Calculated properties

With DFT-PBEsol, we obtain for Hg2Mg3Se5 (I-4m2) a harmonic mean of the directional hole effective masses of 0.268 m0. Calculations on zinc-blende CdSe (F-43m) with GLLB-SC yield a harmonic mean of the directional hole effective masses of 0.233 m0. Experiment gives CdSe (P63mc) a hole mass of 0.6 m_e. With rSCAN, we obtain for CsRbSeTe (P3m1) a harmonic mean of the directional hole effective masses of 1.815 m0. Calculations on N4S3SeSr10 (P1) (ε_biax = -2% in the (010) plane) with rev-vdW-DF2 yield a harmonic mean of the directional hole effective masses of 1.726 m0. With MS2, we obtain for MgSe3Sr2 (P-3m1) (lattice parameters set to Sr2MgS3 values) a harmonic mean of the directional hole effective masses of 0.414 m0. Calculations on Mg5SSe5Zn (R3) with DFT-PBEsol yield a harmonic mean of the directional hole effective masses of 0.560 m0. Calculations on HfS5SeSn2 (Cm) with DFT (LDA) (remark: doubtful) yield a harmonic mean of the directional hole effective masses of 0.355 m0. Calculations on B8 MgTe (ε_biax = +3% in the (0001) plane) with DFT-r2SCAN yield a harmonic mean of the directional hole effective masses of 0.316 m0, an energy difference ΔE with respect to the unstrained lattice of 15.24 meV atom⁻¹ and an average in-plane stress (σ_xx + σ_yy)/2 (tensile > 0) of 2.967 GPa. Calculations on GaInS2 (P3m1) with DFT-r2SCAN yield a harmonic mean of the directional hole effective masses of 0.459 m0. Calculations on C34H44 (P-1) with vdW-DF2 (remark: doubtful) yield a harmonic mean of the directional hole effective masses of 7.381 m0. With DFT-r2SCAN, we obtain for Ga3Al2As4Sb (Cm) (on the lattice of Ga3Al2P4Sb) a harmonic mean of the directional hole effective masses of 0.215 m0. Calculations on C18H10Cl2O2S2 (P-1) (at 4.5 GPa) with r²SCAN+D3(BJ) (remark: doubtful) yield a harmonic mean of the directional hole effective masses of 2.610 m0. Calculations on GeMgO6Te (P312) with DFT-r2SCAN (remark: doubtful) yield a harmonic mean of the directional hole effective masses of 2.979 m0. Calculations on HgLi2S2Se2Si (Fmm2) with DFT-HSE06 (remark: doubtful) yield a harmonic mean of the directional hole effective masses of 0.963 m0. With LDA (VWN), we obtain for LaOH (F-43m) a harmonic mean of the directional hole effective masses of 1.366 m0. With DFT-PBEsol, we obtain for AuCs (Pm-3m) a harmonic mean of the directional hole effective masses of 0.137 m0. Calculations on BeP2 (P21/c) with DFT-PBEsol yield a harmonic mean of the directional hole effective masses of 0.412 m0. With r²SCAN+D3(BJ), we obtain for C2H4N2Te2 (P21/c) (remark: doubtful) a harmonic mean of the directional hole effective masses of 1.049 m0. With PBEsol+U, we obtain for BaSrZrTiO6 (F-43m) (+4.5% uniaxial strain along [001]) (remark: doubtful) a harmonic mean of the directional hole effective masses of 1.254 m0. Calculations on COSe (R3m) (ε_biax = +4.5% in the (10-10) plane) with DFT (LDA) (remark: doubtful) yield a harmonic mean of the directional hole effective masses of 1.857 m0. Calculations on Cu2CaSiS3Se (Cm) with vdW-DF3-opt1 yield a harmonic mean of the directional hole effective masses of 0.656 m0. With rVV10, we obtain for Cl3N3W2 (Pm) (remark: doubtful) a harmonic mean of the directional hole effective masses of 0.832 m0. With mBJ, we obtain for AgK5O2Se (P4/mmm) (lattice parameters set to K5AgO2Po values) (remark: doubtful) a harmonic mean of the directional hole effective masses of 3.711 m0. Calculations on Hf2Ni4Sb4Zr (I-42m) with DFT-PBEsol yield a harmonic mean of the directional hole effective masses of 0.586 m0. Calculations on B1 MgSe (at 2 GPa) with DFT-PBEsol yield a harmonic mean of the directional hole effective masses of 0.348 m0. With DFT-PBEsol, we obtain for ScNbO4 (P-4m2) (on the lattice of YNbO4) (remark: doubtful) a harmonic mean of the directional hole effective masses of 1.722 m0. Calculations on AlN (F-43m) (shear strain of +3% between the [110] and [001] directions) with DFT-PBEsol yield a harmonic mean of the directional hole effective masses of 0.687 m0, an energy difference ΔE with respect to the unstrained lattice of 5.315 meV atom⁻¹ and a tangential stress of 5.411 GPa. With mBJ, we obtain for BaO9Sr2Ti3 (P-3m1) a harmonic mean of the directional hole effective masses of 1.352 m0. Calculations on La6O12U (R-3) (ε_biax = +0.5% in the (0001) plane) with r²SCAN+SOC (remark: doubtful) yield a harmonic mean of the directional hole effective masses of 4.822 m0. With r²SCAN+SOC, we obtain for Br2Cl2MgRb2 (I4/mmm) (remark: doubtful) a harmonic mean of the directional hole effective masses of 1.429 m0. With revTPSS, we obtain for Ti5Pt4NiGe5 (R3m) (at 6 GPa) a harmonic mean of the directional hole effective masses of 0.851 m0. With r²SCAN+D3(BJ), we obtain for Al6SSe3Te2 (P3m1) a harmonic mean of the directional hole effective masses of 0.342 m0, a Voigt–Reuss–Hill shear modulus of 18.08 GPa, a Young's modulus E in the Hill approximation of 44.96 GPa, a C11 of 95.16 GPa and a C12 of 24.78 GPa.